First-principles data

A neutral In monovacancy (VIn) in perovskite InCrO3 (In-rich) was studied in r2SCAN+U, where its defect formation energy equals 5.91 eV.
A neutral P monovacancy (VP) in Mg2SnSiP4 (space group I-4, no. 82) (P-rich) was studied in r2SCAN, where its defect formation energy equals 2.58 eV.
A neutral Pd monovacancy (VPd) in Pd6Si5 (space group P2_1/m, no. 11) (site 2e at 0.02 0.25 0.07, Pd-rich) was studied in r2SCAN, where its defect formation energy equals 1.65 eV.
A neutral Ca monovacancy (VCa) in Ca3Al3SbSi2O14 (space group P321, no. 150) (Ca-rich) was studied in r2SCAN, where its defect formation energy equals 10.88 eV.
A neutral Si monovacancy (VSi) in SrMgSi (space group Pnma, no. 62) (Si-rich) was studied in r2SCAN, where its defect formation energy equals 2.53 eV.
Within r2SCAN, a neutral In vacancy in InAl3As4 (space group P-43m) (In-rich) is found to have a defect formation energy of 4.11 eV.
Within r2SCAN+rVV10, a neutral S monovacancy (VS) in WMoS4 (space group Amm2, no. 38) (site 4d at 0 0.12 0.33, S-rich) is found to have a defect formation energy of 3.10 eV.
A neutral Sr monovacancy (VSr) in Sr7Zr(BO3)6 (space group R-3, no. 148) (site 18f at 0.04 0.46 0.32, Sr-rich) was studied in r2SCAN, where its defect formation energy equals 10.03 eV.
A neutral Mg monovacancy (VMg) in MgRu2O6 (space group P4_2/mnm, no. 136) (Mg-rich) was studied in r2SCAN, where its defect formation energy equals 7.50 eV.
A neutral O monovacancy (VO) in Bi4Ti3O12 (space group Pc, no. 7) (site 2a at 0.08 0.01 0.32, O-rich) was studied in r2SCAN, where its defect formation energy equals 3.86 eV.
Within r2SCAN, a neutral Si monovacancy (VSi) in Mg2SnSiN4 (space group I-42m, no. 121) (Si-rich) is found to have a defect formation energy of 8.36 eV.
Within r2SCAN, a neutral Ta vacancy in Ba5Ta2O9(O2) (space group C2/c) (Ta-rich) is found to have a defect formation energy of 14.35 eV.
Within r2SCAN, a neutral Ti vacancy in Hf2TiO6 (space group P42/mnm) (Ti-rich) is found to have a defect formation energy of 15.75 eV.
A neutral U monovacancy (VU) in U2Co3Si (space group P6_3/mmc, no. 194) (U-rich) was studied in r2SCAN, where its defect formation energy equals 2.46 eV.
Within r2SCAN, a neutral O monovacancy (VO) in Bi2Ir2O7 (space group Fd-3m, no. 227) (site 8a at 0.12 0.12 0.12, O-rich) is found to have a defect formation energy of 1.67 eV.
A neutral Co monovacancy (VCo) in Y8Co5 (space group P2_1/c, no. 14) (site 4e at 0.34 0.03 0.22, Co-rich) was studied in r2SCAN, where its defect formation energy equals 0.50 eV.
A neutral O monovacancy (VO) in YCrTeO6 (space group P-31c, no. 163) (O-rich) was studied in r2SCAN+U, where its defect formation energy equals 3.89 eV.
Within r2SCAN, a neutral S monovacancy (VS) in Sc2S3 (space group Fddd, no. 70) (site 16e at 0.37 0.12 0.12, S-rich) is found to have a defect formation energy of 3.84 eV.
A neutral Er monovacancy (VEr) in ErCoC2 (space group Amm2, no. 38) (Er-rich) was studied in r2SCAN, where its defect formation energy equals 5.10 eV.
A neutral Ba monovacancy (VBa) in BaZnP2O7 (space group P-1, no. 2) (Ba-rich) was studied in r2SCAN, where its defect formation energy equals 12.12 eV.
A neutral P vacancy in CrPO4 (space group Imma) (site 8g at 0.25 0.57 0.25, P-rich) was studied in r2SCAN+U, where its defect formation energy equals 10.98 eV.
A neutral Ti vacancy in TiBe12 (space group I4/mmm) (Ti-rich) was studied in r2SCAN, where its defect formation energy equals 4.46 eV.
A neutral P monovacancy (VP) in HfCu2P2 (space group P-3m1, no. 164) (P-rich) was studied in r2SCAN, where its defect formation energy equals 2.63 eV.
A neutral B monovacancy (VB) in CaPdBN (space group P4/nmm, no. 129) (B-rich) was studied in r2SCAN, where its defect formation energy equals 2.86 eV.
A neutral Ba monovacancy (VBa) in BaPdSi (space group P2_13, no. 198) (Ba-rich) was studied in r2SCAN, where its defect formation energy equals 3.33 eV.
A neutral W monovacancy (VW) in scheelite SrWO4 (W-rich) was studied in r2SCAN, where its defect formation energy equals 13.48 eV.
Within r2SCAN, a neutral O monovacancy (VO) in BaBi2Mo4O16 (space group C2/c, no. 15) (site 8f at 0.12 0.42 0.33, O-rich) is found to have a defect formation energy of 4.20 eV.
A neutral Te monovacancy (VTe) in Ni2SbTe2 (space group P6_3/mmc, no. 194) (Te-rich) was studied in r2SCAN+rVV10, where its defect formation energy equals 1.82 eV.
Within r2SCAN, a neutral Sn monovacancy (VSn) in Heusler Co2MnSn (Sn-rich) (remark: ends as Co on Sn's site beside a vacancy of Co) is found to have a defect formation energy of 1.30 eV.
Within r2SCAN, a neutral Ag monovacancy (VAg) in ScAg2 (space group I4/mmm, no. 139) (Ag-rich) is found to have a defect formation energy of 1.43 eV.
A neutral O monovacancy (VO) in Nb4O5 (space group P4_2/nmc, no. 137) (site 2a at 0.75 0.25 0.75, O-rich) was studied in r2SCAN, where its defect formation energy equals 4.52 eV.
A neutral Mo monovacancy (VMo) in β-MoTe2 (site 2e at 0.18 0.25 0.49, Mo-rich) was studied in r2SCAN+rVV10, where its defect formation energy equals 2.57 eV.